With hybrid DFT (HSE06), we obtain for F on O's site next to Mg on Si's site in alpha-quartz SiO2 (P3221) (charge 0, spin 1/2, about C1 symmetry, nucleus: O with 1 Si at 1.57 Å and 1 Mg at 1.82 Å, 2.97 Å from the atom with the most spin) (remark: HSE06, which gave the structure, may spread the hole too far) an isotropic part of the ¹⁷O hyperfine tensor of -5.12 MHz, an axial component of the ¹⁷O hyperfine tensor, (A∥ − A_iso)/2 of -5.64 MHz, a ¹⁷O nuclear quadrupole coupling e²Qq/h of -2.53 MHz, an asymmetry parameter η of 0.07, a Voronoi spin population of the atom of 0.034 electrons and a PAW-sphere s spin population of the atom of 0.001 electrons. With hybrid DFT (HSE06), we obtain for the Feᵢ defect in monoclinic hafnium oxide (charge +3, spin 3/2, about Ci symmetry, nucleus: O with 4 Hf at 2.16 to 2.28 Å, 2.58 Å from the atom with the most spin, mean of 2 alike) an isotropic part of the ¹⁷O hyperfine tensor of -5.06 MHz, an axial component of the ¹⁷O hyperfine tensor, (A∥ − A_iso)/2 of -2.06 MHz, a ¹⁷O nuclear quadrupole coupling e²Qq/h of 1.39 MHz, an asymmetry parameter η of 0.78, a Voronoi spin population of the atom of 0.027 electrons and a PAW-sphere s spin population of the atom of 0.002 electrons. Calculations on the Hg_Ga defect in IGZO (P2/m) (Ga and Zn ordered in rows, charge 0, spin 1/2, about Cs symmetry, nucleus: O with 1 Ga at 1.93 Å, 2 Zn at 2.07 Å and 1 Hg at 2.18 Å, with the most spin) with PBEsol on HSE06 geometries yield an isotropic part of the ¹⁷O hyperfine tensor of -23.7 MHz, an axial component of the ¹⁷O hyperfine tensor, (A∥ − A_iso)/2 of -31.3 MHz, a ¹⁷O nuclear quadrupole coupling e²Qq/h of -2.89 MHz and a Voronoi spin population of the atom of 0.195 electrons. With DD-PBE0 on HSE06 geometries, we obtain for As on Zr's site in monoclinic ZrO2 (P21/c) (charge -2, spin 1/2, about C1 symmetry, nucleus: O with 1 As at 1.85 Å and 2 Zr at 2.04 to 2.19 Å, 1.85 Å from the atom with the most spin) (remark: this charge is never the stable one) an isotropic part of the ¹⁷O hyperfine tensor of -7.09 MHz, an axial component of the ¹⁷O hyperfine tensor, (A∥ − A_iso)/2 of -8.25 MHz, a ¹⁷O nuclear quadrupole coupling e²Qq/h of -3.95 MHz and a Voronoi spin population of the atom of 0.063 electrons. Calculations on the Vac_O-Hᵢ associate in corundum (alumina) (charge 0, spin 1/2, about C1 symmetry, nucleus: O with 4 Al at 1.80 to 2.02 Å, 2.02 Å from the atom with the most spin) with DD-PBE0 on HSE06 geometries (remark: this charge is never the stable one) yield an isotropic part of the ¹⁷O hyperfine tensor of -131 MHz, an axial component of the ¹⁷O hyperfine tensor, (A∥ − A_iso)/2 of -11.0 MHz, a ¹⁷O nuclear quadrupole coupling e²Qq/h of 2.10 MHz and a Voronoi spin population of the atom of 0.082 electrons. Calculations on a vacancy of Ti in rutile TiO2 (P42/mnm) (charge 0, spin 1, about C1 symmetry, nucleus: O with 2 Ti at 1.80 Å, 2.49 Å from the atom with the most spin) with r2SCAN on HSE06 geometries (remark: the state is in doubt; in a test radical the isotropic part was over 25% off the all-electron value) yield an isotropic part of the ¹⁷O hyperfine tensor of -1.35 MHz and an axial component of the ¹⁷O hyperfine tensor, (A∥ − A_iso)/2 of -1.54 MHz. With DD-PBE0 on HSE06 geometries, we obtain for the Ti_Hf defect in ordered Hf₀.₅Zr₀.₅O₂ (Pc) (polar orthorhombic phase, Hf and Zr in alternate (001) planes, charge +1, spin 1/2, about C1 symmetry, nucleus: O with 1 Ti at 1.89 Å, 1 Zr at 2.25 Å and 1 Hf at 2.52 Å, 2.29 Å from the atom with the most spin) (remark: a lower, rearranged state exists) an isotropic part of the ¹⁷O hyperfine tensor of -39.4 MHz, an axial component of the ¹⁷O hyperfine tensor, (A∥ − A_iso)/2 of -58.6 MHz, a ¹⁷O nuclear quadrupole coupling e²Qq/h of -5.62 MHz and a Voronoi spin population of the atom of 0.369 electrons. With PBEsol on HSE06 geometries, we obtain for Fe on Ga's site in β-Ga2O3 (C2/m) (charge +1, spin 2, on the Ga site with 6 O at a mean 2.00 Å, about C1 symmetry, nucleus: O with 1 Fe at 1.84 Å and 2 Ga at 1.90 to 2.06 Å, 1.84 Å from the atom with the most spin) (remark: the ground state is unsure) an isotropic part of the ¹⁷O hyperfine tensor of -6.56 MHz, an axial component of the ¹⁷O hyperfine tensor, (A∥ − A_iso)/2 of 3.32 MHz, a ¹⁷O nuclear quadrupole coupling e²Qq/h of 4.73 MHz and a Voronoi spin population of the atom of 0.146 electrons.